Simulation summary

Task: estimate the r2SCAN+rVV10 result for the removal of one surface atom as AgH(g) on H-covered Ag(111) at a coverage of 1.2 H atoms/nm², starting from the clean surface (surface unit cell of 0.86 nm²) (remark: not checked against measurements; an upper bound).
Answer: removal energy at the easiest site found, with any ligands taken from the surface 3.65 eV

Q: What does HSEsol give for Mg on Al's site next to Mg on Al's site in alpha-Al2O3 in R-3c (in its lowest form at each charge) (remark: the spin is unsure; not checked against measurements)?
A: The relaxation volume at charge +1, Fermi level at the top of the valence band is 11.1 Å³ and the ΔV_rel (q = +1, EF = EC) is 19.1 Å³.

Task: estimate the TASK on r2SCAN geometries result for titanium-doped α-Ga2O3 (R-3c), 3.12% Ga-site substitution, 1.3×10²¹ cm⁻³ (q = 0 dopants in a periodic supercell, undoped-host r2SCAN lattice parameters, 1 site symmetry, scalar-relativistic) (remark: not checked against measurements; another form is close in energy, and other methods may prefer it).
Answer: CB velocity ratio (doped/undoped, corrected for zone folding, at the EF expected for 1 e⁻ per dopant) 0.97, conduction-band unfolding weight at the nominal Fermi energy for one electron per impurity 95 %, Ti-projected weight of the conduction band at the EF expected for one electron per dopant 2.1 % and projected weight of the undoped conduction band on the atom to be replaced, at the level one electron per dopant would reach 1.7 %

Q: What does HSE06 on r2SCAN geometries give for an additional Ta atom in organosilicate glass (SiCOH) with a 25% fraction of CH2 bridging groups (net charge +1, Fermi energy at midgap, cell average over ground-state sites) (remark: not checked against measurements; the glass is a bond-switching model)?
A: The solution energy relative to an isolated Ta atom is -3.72 eV.

Task: estimate the r²SCAN result for an In atom (bonded to 6 O; to 5 O without the defect; 3.64 Å from the defect) at an O vacancy with one H 2.7 Å away (charge -1; as H on metal; the missing O was bonded to 3 In; the metals nearest to the vacant site are Ga at 1.6 Å, In at 2.1 Å, In at 2.1 Å, In at 2.2 Å and In at 3.9 Å) in amorphous In-Ga-Zn oxide (In:Ga:Zn = 10:1:1) (remark: not checked against measurements; a learned potential made the glass; it may ionize in a larger cell; metals trap two of the electrons, and in HSE06 such forms are almost never as stable as charge +1; without the cell's charged background, about 0.2 eV higher per unit of positive charge; with the core hole its sign may differ).
Answer: In 1s binding energy shift in the initial-state approximation, relative to the In mean in the pristine film 0.33 eV and change in the atom's initial-state In 1s binding energy on introducing the defect 0.16 eV

Task: estimate the PBEsol result for the band of the W-F stretch of F bonded to W (mixed with the bend of OH bonded to Ga and W; the higher in wavenumber of 2 such; one mode per cell) at the reacting site after the step O-H* + WF6 → O-WF5* + HF on amorphous InGaZnO4 surface model (OH coverage = 6.9 nm⁻²) (1.2 nm² supercell) (remark: such values missed their lab check in r2SCAN+rVV10; one small patch, and a learned potential made the glass; the product may have lower forms).
Answer: harmonic frequency 658 cm^-1

Q: What does rev-vdW-DF2 give for the band of the umbrella of CH3 bonded to Al and Ru (one mode per cell) at the reacting site after the step AlMe3 → AlMe2* + Me* on ruthenium(0001) carrying a quarter monolayer of oxygen in hcp hollows, (2×2) (1.0 nm² supercell) (remark: such values missed their lab check in r2SCAN+rVV10; the product may have lower forms)?
A: The harmonic frequency is 1186 cm^-1.

Q: What does HSE06 on r2SCAN geometries give for an O atom (bonded to 1 In, 1 Ga and 1 Zn; 3.16 Å from the defect) at an O vacancy holding one H (charge -1; as H on metal; the missing O was bonded to 2 In and 2 Zn; nearest metals In at 2.0 Å, Zn at 2.0 Å, In at 2.1 Å, Zn at 2.3 Å and Ga at 3.4 Å) in amorphous indium gallium zinc oxide with an atomic ratio of In:Ga:Zn = 2:1:2 (remark: such values missed their lab check; a learned potential made the glass; it may ionize in a larger cell; metals trap two of the electrons, and in HSE06 such forms are almost never as stable as charge +1)?
A: The ¹⁷O quadrupole coupling C_Q (eQV_zz/h) is 5.05 MHz.

Task: estimate the HSE06 on r2SCAN+rVV10 geometries result for layered hexagonal (held flat) ZnO with Ca on 8.33% of the cation sites (clamped to the wurtzite phase's (0001) plane at +2% biaxial strain, one quasi-random Zn44Ca4O48 cell) (remark: not checked against measurements).
Answer: energy relative to the wz film 165.4 meV per formula unit

Task: estimate the PBEsol on rescaled r2SCAN geometries result for the bound F–vacancy pair, with the vacancy on the Zr site, in zirconium boride in P6/mmm (F coordinated by 1 B) (remark: not checked against measurements).
Answer: binding energy of interstitial fluorine to the vacancy excluding ZPE (positive for attraction) 3.30 eV and vacancy trap binding energy for the fluorine interstitial (attraction positive, r2SCAN ZPVE included) 3.33 eV

Q: What does r2SCAN ΔSCF on HSE06 geometries give for an O atom (bonded to 1 H at 0.97 Å, 1 Ga at 2.08 Å, 1 Zn at 2.23 Å and 1 In at 2.26 Å; bonded to the added H; 0.9 Å into the amorphous InGaZnO4 from the interface) at an O vacancy with added H and F (charge +2; 0.6 Å into the amorphous InGaZnO4 from the interface) in a stack of all-amorphous Al2O3-on-InGaZnO4 stack (remark: atoms' shifts narrowly missed their lab check; one small model of the interface; includes a wider rearrangement of the stack; an unsure alignment)?
A: The O 1s BE shift (reference: mean peak position inside the amorphous InGaZnO4, defect absent) is 1.93 eV.

Q: What does DD-PBE0 on HSE06 geometries give for the germanium–germanium complex (Ge_La–Ge_La) in hexagonal lanthanum(III) oxide (charge +1, spin 1/2, about C1 symmetry, nucleus: O with 1 Ge at 1.87 Å and 5 La at 2.76 to 3.03 Å, 1.87 Å from the atom with the most spin) (remark: this charge is never the stable one)?
A: The a_iso(¹⁷O) is -48.0 MHz, the axial component of the ¹⁷O hyperfine tensor, (A∥ − A_iso)/2 is -22.3 MHz, the quadrupolar coupling constant χ of oxygen-17 is -4.58 MHz and the net unpaired spin inside the atomic Voronoi polyhedron is 0.137 electrons.

Q: What does r2SCAN on HSE06 geometries give for the sulfur–hafnium complex (S_O–Hf_Si) in α-quartz silicon(IV) oxide in P3221 (charge -1, spin 1/2, about C1 symmetry, nucleus: O with 2 Si at 1.61 to 1.62 Å, 3.39 Å from the atom with the most spin) (remark: this charge is never the stable one; in a test radical the isotropic part was over 25% off the all-electron value)?
A: The a_iso(¹⁷O) is -14.6 MHz and the axial component of the ¹⁷O hyperfine tensor, (A∥ − A_iso)/2 is -1.20 MHz.

Task: estimate the PBEsol ΔSCF on r2SCAN+rVV10 geometries result for a Mn atom (in C5H5Mn; bonded to 5 C, and to Si of the surface) of the adsorbed product of the step Si-H* + MnCp2 → Si-Mn(C5H5)* + CpH on H–Si(100)(2×1) with one Si–H bond per dimer atom (adsorption density 0.85 nm⁻²) (remark: not checked against measurements; the product may have lower forms; less sure, as electrons probably drifted into a level that the hole pulls down; about the mean of a spin-split line; less sure for a transition metal in a compound).
Answer: core-level Mn 2p3/2 binding-energy shift (relative to Mn bonded to 8 C in gaseous Mn(MeCp)(CO)3) -1.05 eV

Task: estimate the RPBE//r2SCAN+rVV10 result for the reaction O-H* + GaMe2(OiPr) → O-GaMe(OiPr)* + CH4 (first ligand exchange) on hydroxylated β-Ga2O3(010) with 5.8 terminal and 5.8 bridging OH/nm² (surface cell area 1.37 nm²) (remark: not checked against measurements).
Answer: binding energy before reaction (negative if bound) 0.05 eV and ΔE_rxn from the separated reactants to the separated products, at the most favourable site found -1.08 eV

Task: estimate the rev-vdW-DF2//r2SCAN+rVV10 result for the reaction La(OiPr)2* + Cl* + iPrOH(g) → La(OiPr)3* + HCl(g) at a top La atom (originally bonded to 8 Cl) on LaCl3(10-10) facet (surface unit cell of 1.96 nm²) (remark: not checked against measurements).
Answer: reaction energy of the ligand's uptake 0.62 eV

Q: What does LAK on r2SCAN geometries give for a Zn atom (bonded to 4 O and 1 H; to 5 O without the defect; 2.02 Å from the defect) at interstitial H (charge -1; as H on metal; nearest metals Ga at 1.5 Å, Zn at 2.0 Å, Ga at 3.0 Å, Ga at 3.3 Å and Ga at 3.3 Å) in non-crystalline Ga-Zn oxide of metal composition Ga:Zn = 5:1 (remark: such values missed their lab check; a learned potential made the glass; usually not the lowest form at this charge; includes a lasting rearrangement of the glass)?
A: The ⁶⁷Zn NMR quadrupolar coupling parameter C_Q is -18.9 MHz.

Task: estimate the HSE06 on r2SCAN+rVV10 geometries result for wurtzite ZnO with Cd on 8.33% of the cation sites ((0001) film at +3% biaxial strain, one quasi-random Zn44Cd4O48 cell, lowest unconstrained path found for polarization reversal in 48 formula units).
Answer: calculated band gap (at the transition state) 2.4 eV

Task: estimate the r2SCAN+rVV10 result for a free-standing (101) film of 8 cation layers cut from polar orthorhombic (Pca21) Hf0.5Zr0.5O2 (polar axis c, Hf and Zr in alternate planes, with 1 × (O replaced by 2 Cl) on each face per 37 Å² cell) (remark: not checked against measurements; includes the effect of the field from its faces' net charge; the bare film is only metastable; it may have no barrier to the lower form; only metastable).
Answer: reaction energy relative to the bare film per O replaced by 2 Cl, consuming HCl and releasing H2O (negative if favorable) -2.862 eV

Task: estimate the HSE06-D3(BJ)//r2SCAN+rVV10 result for the etch step *Ti + *OH + HCl(g) → *Ti-Cl + H2O(g) (HCl turning OH into H2O; once the site has reacted with 1 HCl) on unmodified anatase TiO2(001) (surface unit cell of 1.28 nm²) (remark: not checked against measurements; a higher saddle may lie on the way; a lower path may exist; a spin crossing wasn't calculated; the path doesn't form the gaseous product; the saddle covers only a later part of the step; the surface is metastable, as it has a lower form).
Answer: barrier height measured from the adsorbed state 0.12 eV and transition-state energy relative to the separated reactants -0.30 eV

Q: What does r2SCAN+rVV10 give for antipolar Pbca-ZrO2 with 12.5% of the host cations replaced by scandium and 3.12% of the oxygen sites left vacant to compensate (film constrained in plane to the (001) net of the polar phase, biaxially strained by -2%, own lowest-energy orientation, alloy modeled by one Zr28Sc4O62 SQS) (remark: not checked against measurements)?
A: The calculated band gap (counting any defect levels) is 4.1 eV.

Q: What does HSE06 on r2SCAN geometries give for a Ga atom (neighbours O at 1.82, 1.84, 1.85 and 1.87 Å; nearest metal In at 3.11 Å; 2.11 Å from the defect) at an O vacancy (charge +2; the missing O was bonded to 4 Ga; nearest metals Ga at 2.1 Å, Ga at 2.3 Å, Ga at 2.4 Å, Ga at 2.7 Å and Ga at 3.1 Å) in non-crystalline In-Ga oxide of metal composition In:Ga = 1:5 (remark: such values missed their lab check; a learned potential made the glass; includes a lasting rearrangement of the glass)?
A: The ⁷¹Ga quadrupole coupling C_Q (eQV_zz/h) is 22.1 MHz and the asymmetry parameter of the nuclear quadrupole interaction is 0.71.

Q: What does binary-encounter-Bethe (BEB) theory on G0W0 levels//ωB97X-D3(BJ) give for gaseous BiBr3 (name: bismuth tribromide) (remark: this method missed its lab check)?
A: The maximum total electron-impact ionization cross section is 17.9 Å².

Q: What does ωB97M-V//ωB97X-D3(BJ) give for gaseous Ni(Me-amd)(HCOO) (Me-amd: N,N'-dimethylacetamidinate) (remark: spin-contaminated)?
A: The ground-state spin multiplicity is 1.